Simulation summary

r²SCAN run on zinc-blende GaP (F-43m), Be on Ga's site finished: nearest-neighbor Be-P distance (charge state -1) = 2.21 Å, magnitude of the Be displacement from its lattice site for defect charge -1 = 0.04 Å